compound  case  method  remark  initial-state In 1s binding-energy shift (relative to its element's mean in the defect-free film) [eV]  initial-state In 1s binding-energy shift (relative to the same atom without the defect) [eV]
amorphous indium zinc oxide with an atomic In:Zn ratio of 1:1  In atom (with a share of the trapped electrons; neighbours O at 2.09, 2.15, 2.38 and 2.54 Å; nearest metal Zn at 2.61 Å; 3.06 Å from the defect) at interstitial H (charge -1; as a hydroxyl; nearest metals In at 2.7 Å, In at 2.7 Å, In at 2.9 Å, In at 3.1 Å and Zn at 3.1 Å)  r2SCAN  not checked against measurements; a learned potential made the glass; it may ionize in a larger cell; metals trap two of the electrons, and in HSE06 such forms are almost never as stable as charge +1; includes a lasting rearrangement of the glass; without the cell's charged background, about 0.2 eV higher per unit of positive charge; with the core hole its sign may differ  0.13  -0.18
amorphous InGaZnO4 cooled from the melt at 270 K/ps  In atom (bonded to 5 O; 3.22 Å from the defect) at an O vacancy holding one H (charge -1; as H on metal; the missing O was bonded to 2 In and 1 Ga; nearest metals Zn at 1.5 Å, In at 1.9 Å, Zn at 2.1 Å, Zn at 2.6 Å and Ga at 3.0 Å)  r2SCAN  not checked against measurements; a learned potential made the glass; metals trap two of the electrons, and in HSE06 such forms are almost never as stable as charge +1; includes a lasting rearrangement of the glass; without the cell's charged background, about 0.2 eV higher per unit of positive charge; with the core hole its sign may differ  -0.04  -0.20
amorphous In-Ga-Zn oxide (In:Ga:Zn = 2:1:1)  In atom (bonded to 5 O; 3.72 Å from the defect) at an O vacancy (charge 0; the missing O was bonded to 2 In and 1 Ga; nearest metals Ga at 1.6 Å, In at 1.9 Å, In at 2.6 Å, Zn at 2.7 Å and Zn at 2.9 Å)  r2SCAN  not checked against measurements; a learned potential made the glass; with the core hole its sign may differ  0.12  0.01
amorphous In2O3  In atom (bonded to 5 O; to 6 O without the defect; 3.74 Å from the defect) at interstitial H (charge -1; as a hydroxyl; nearest metals In at 2.6 Å, In at 2.7 Å, In at 2.7 Å, In at 2.8 Å and In at 2.9 Å)  r2SCAN  not checked against measurements; a learned potential made the glass; it may ionize in a larger cell; metals trap two of the electrons, and in HSE06 such forms are almost never as stable as charge +1; without the cell's charged background, about 0.2 eV higher per unit of positive charge; with the core hole its sign may differ  0.24  0.13
amorphous oxide with a metal composition of In:Ga:Zn = 2:1:2  In atom (bonded to 5 O; 3.26 Å from the defect) at interstitial H (charge +1; as a hydroxyl; nearest metals Zn at 2.5 Å, Zn at 2.6 Å, In at 2.8 Å, Zn at 2.9 Å and Zn at 3.0 Å)  r2SCAN  not checked against measurements; a learned potential made the glass; without the cell's charged background, about 0.2 eV higher per unit of positive charge; with the core hole its sign may differ  -0.25  0.01
amorphous In-Zn oxide (In:Zn = 2:1)  In atom (bonded to 6 O; 3.39 Å from the defect) at interstitial H (charge -1; as H on metal; nearest metals Zn at 1.7 Å, In at 1.8 Å, Zn at 3.0 Å, In at 3.2 Å and In at 3.3 Å)  r2SCAN  not checked against measurements; a learned potential made the glass; usually not the lowest form at this charge; without the cell's charged background, about 0.2 eV higher per unit of positive charge; with the core hole its sign may differ  -0.42  0.03
amorphous indium gallium oxide with an atomic In:Ga ratio of 2:1  In atom (bonded to 5 O; to 6 O without the defect; 2.62 Å from the defect) at an O vacancy holding two H (charge +2; as one H on metal and a hydroxyl; the missing O was bonded to 3 In and 1 Ga; nearest metals In at 2.1 Å, Ga at 2.1 Å, In at 2.4 Å, In at 2.6 Å and In at 3.3 Å)  r2SCAN  not checked against measurements; a learned potential made the glass; without the cell's charged background, about 0.2 eV higher per unit of positive charge; with the core hole its sign may differ  0.36  0.14
amorphous oxide with a metal composition of In:Ga:Zn = 5:1:6  In atom (bonded to 6 O; 3.93 Å from the defect) at an O vacancy holding two H (charge 0; as two H on metals; the missing O was bonded to 1 In, 1 Ga and 1 Zn; nearest metals Zn at 1.9 Å, Ga at 1.9 Å, In at 2.3 Å, Zn at 3.4 Å and Zn at 3.5 Å)  r2SCAN  not checked against measurements; a learned potential made the glass; with the core hole its sign may differ  0.09  -0.23